According to DFT (r2SCAN), Rb2TiV2O8 (space group P4bm) has a theoretical density of 3.32 g/cm³, an E_hull (compound itself excluded from the hull) of 9 meV atom⁻¹ and a cohesive energy of 5.66 eV atom⁻¹.
According to DFT (r2SCAN), InTi4S8 (space group F-43m) has a theoretical density of 3.54 g/cm³, an E_hull (compound itself excluded from the hull) of 2 meV atom⁻¹, a cohesive energy of 4.88 eV atom⁻¹ and a D(E_F) of 0.13 per eV per atom.
At the DFT (r2SCAN) level, TaNb2VTe8 (space group P-1) shows a theoretical density of 7.08 g/cm³, an E_hull (compound itself excluded from the hull) of 33 meV atom⁻¹, a cohesive energy of 4.12 eV atom⁻¹ and a D(E_F) of 0.36 per eV per atom.
At the r2SCAN+rVV10 level, InSbTe3 (space group R3m) shows a theoretical density of 6.40 g/cm³, an E_hull (compound itself excluded from the hull) of 15 meV atom⁻¹ and a cohesive energy of 2.85 eV atom⁻¹.
At the DFT (r2SCAN) level, Ba3ZnAl4 (space group Pmmn) shows a theoretical density of 3.86 g/cm³, an E_hull (compound itself excluded from the hull) of 18 meV atom⁻¹, a cohesive energy of 3.02 eV atom⁻¹ and a D(E_F) of 0.43 per eV per atom.
According to r2SCAN+rVV10, Ta7W (space group R-3m) has a theoretical density of 17.13 g/cm³, an E_hull (compound itself excluded from the hull) of 14 meV atom⁻¹, a cohesive energy of 8.37 eV atom⁻¹ and a D(E_F) of 1.11 per eV per atom.
Measurements on InSb (F-43m) find a density of 5.77 g/cm³ (300 K). Measurements on InSb (zincblende, F-43m) find a cohesive energy of 2.8 eV per atom. At the r2SCAN+rVV10 level, wurtzite InSb shows a theoretical density of 5.67 g/cm³, an E_hull (compound itself excluded from the hull) of 9 meV atom⁻¹ and a cohesive energy of 2.91 eV atom⁻¹.
At the DFT (r2SCAN) level, TiV6Mo3 (space group P2_1/m) shows a theoretical density of 7.44 g/cm³, an E_hull (compound itself excluded from the hull) of 29 meV atom⁻¹, a cohesive energy of 5.03 eV atom⁻¹ and a D(E_F) of 1.03 per eV per atom.
At the DFT (r2SCAN) level, Tb2RhAl3 (space group P6_3/mmc) shows a theoretical density of 7.24 g/cm³, an E_hull (compound itself excluded from the hull) of -3 meV atom⁻¹ and a D(E_F) of 0.60 per eV per atom.
At the r2SCAN+rVV10 level, Ho3SnN (space group Pm-3m) shows a theoretical density of 9.84 g/cm³ and a D(E_F) of 0.50 per eV per atom.
At the r2SCAN+rVV10 level, Ga4As3P (space group P-43m) shows a theoretical density of 5.08 g/cm³, an E_hull (compound itself excluded from the hull) of 6 meV atom⁻¹ and a cohesive energy of 3.56 eV atom⁻¹.
According to DFT (r2SCAN), Sc2InAl2 (space group P4/mbm) has a theoretical density of 4.25 g/cm³, an E_hull (compound itself excluded from the hull) of 112 meV atom⁻¹, a cohesive energy of 3.96 eV atom⁻¹ and a D(E_F) of 0.31 per eV per atom.
According to r2SCAN+rVV10, TlMgSbO4·6H2O (space group Pmn21) has a theoretical density of 3.45 g/cm³, an E_hull (compound itself excluded from the hull) of 51 meV atom⁻¹ and a cohesive energy of 3.80 eV atom⁻¹.
At the r2SCAN+rVV10 level, antiperovskite La3SnC shows a theoretical density of 6.46 g/cm³, an E_hull (compound itself excluded from the hull) of -22 meV atom⁻¹, a cohesive energy of 5.40 eV atom⁻¹ and a D(E_F) of 0.48 per eV per atom.
According to DFT (r2SCAN), Ta2Ni9Cu (space group C2/m) has a theoretical density of 11.35 g/cm³, an E_hull (compound itself excluded from the hull) of 103 meV atom⁻¹, a cohesive energy of 5.26 eV atom⁻¹ and a D(E_F) of 0.88 per eV per atom.
At the optB86b-vdW level, La2TeI2 (space group R-3m) shows a theoretical density of 5.75 g/cm³, an E_hull (compound itself excluded from the hull) of 1 meV atom⁻¹ and a D(E_F) of 0.56 per eV per atom.